Task: estimate the r2SCAN+SOC result for a substitutional antimony impurity at the arsenic site in GaAlNAs (No. 17) (substituted fraction x = 1/8).
Answer: electronic DOS in a window of about ±0.4 eV centered on the Fermi energy 0.138 states/eV per atom

Task: estimate the DFT (PBEsol) result for the (10-10) face of silver aluminum diselenide (AgAlSe2) (No. 166) (6.4 Å thick film).
Answer: γ_surf 0.25 J m-2